When Ti<sub>Ge</sub> in quartz-type germanium oxide (charge +1, spin 1/2, about C1 symmetry, nucleus: Ge with 4 O at 1.73 to 1.76 Å, 4.22 Å from the atom with the most spin) is calculated with HSE06 hybrid DFT (remark: a lower, rearranged state exists), the C<sub>Q</sub>(⁷³Ge) is -19.3 MHz, the EFG asymmetry parameter η is 0.50, the net unpaired spin inside the atomic Voronoi polyhedron is -0.001 electrons, the s-orbital spin population in the atom's PAW sphere is -0.001 electrons, the net p-electron spin within the atom's projector augmented-wave sphere is -0.001 electrons and the atomic d spin population ρ<sub>d</sub> (PAW sphere) is 0.001 electrons. When Ge on Zr's site next to N on O's site in monoclinic ZrO2 (P21/c) (charge 0, spin 1/2, on the O site with 3 Zr at a mean 2.09 Å, about C1 symmetry, nucleus: Ge with 5 O at 1.86 to 2.07 Å and 1 N at 1.93 Å, part of the defect, 1.93 Å from the atom with the most spin) is calculated with HSE06 hybrid DFT (remark: this charge is never the stable one), the C<sub>Q</sub>(⁷³Ge) is 15.3 MHz, the EFG asymmetry parameter η is 0.80, the net unpaired spin inside the atomic Voronoi polyhedron is -0.006 electrons, the s-orbital spin population in the atom's PAW sphere is -0.007 electrons, the net p-electron spin within the atom's projector augmented-wave sphere is -0.009 electrons and the atomic d spin population ρ<sub>d</sub> (PAW sphere) is 0.002 electrons. When Ge on Si's site next to interstitial Li in alpha-quartz SiO2 (P3221) (charge 0, spin 1/2, about C1 symmetry, nucleus: Ge with 4 O at 1.78 to 2.01 Å, part of the defect and with the most spin) is calculated with HSE06 hybrid DFT (remark: this charge is never the stable one), the C<sub>Q</sub>(⁷³Ge) is -36.2 MHz, the EFG asymmetry parameter η is 0.74, the net unpaired spin inside the atomic Voronoi polyhedron is 0.468 electrons, the s-orbital spin population in the atom's PAW sphere is 0.225 electrons, the net p-electron spin within the atom's projector augmented-wave sphere is 0.099 electrons and the atomic d spin population ρ<sub>d</sub> (PAW sphere) is 0.012 electrons. When the Ge<sub>Ga</sub>–Fe<sub>Ga</sub> pair in wurtzite gallium(III) nitride (charge +1, spin 5/2, about Cs symmetry, nucleus: Ge with 4 N at 1.88 Å, part of the defect, 3.2 Å from the atom with the most spin) is calculated with PBEsol on HSE06 geometries, the C<sub>Q</sub>(⁷³Ge) is -2.45 MHz and the net unpaired spin inside the atomic Voronoi polyhedron is 0.012 electrons. We ran HSE06 hybrid DFT on the Ge<sub>Al</sub>–Ge<sub>Al</sub> pair in wurtzite aluminum nitride (charge +1, spin 1/2, about Cs symmetry, nucleus: Ge with 4 N at 1.82 to 1.89 Å, part of the defect, 3.22 Å from the atom with the most spin) (remark: this charge is never the stable one) and found that its C<sub>Q</sub>(⁷³Ge) is -9.62 MHz, its EFG asymmetry parameter η is 0.81, its net unpaired spin inside the atomic Voronoi polyhedron is 0.018 electrons, its s-orbital spin population in the atom's PAW sphere is 0.001 electrons, its net p-electron spin within the atom's projector augmented-wave sphere is 0.005 electrons and its atomic d spin population ρ<sub>d</sub> (PAW sphere) is 0.004 electrons. When Ge on La's site next to Si on La's site in hexagonal La2O3 (P-3m1) (charge -1, spin 1/2, about C1 symmetry, nucleus: Ge with 2 O at 1.91 to 1.95 Å, part of the defect and with the most spin) is calculated with PBEsol on HSE06 geometries (remark: this charge is never the stable one), the C<sub>Q</sub>(⁷³Ge) is -40.5 MHz and the net unpaired spin inside the atomic Voronoi polyhedron is 0.458 electrons. When Ge on Si's site next to Ge on Si's site in β-Si3N4 (P63/m) (charge -1, spin 1/2, about C1 symmetry, nucleus: Ge with 4 N at 1.81 to 1.83 Å, part of the defect, 3.2 Å from the atom with the most spin) is calculated with HSE06 hybrid DFT (remark: this charge is never the stable one), the C<sub>Q</sub>(⁷³Ge) is 20.5 MHz, the EFG asymmetry parameter η is 0.65, the net unpaired spin inside the atomic Voronoi polyhedron is 0.002 electrons and the net p-electron spin within the atom's projector augmented-wave sphere is 0.001 electrons.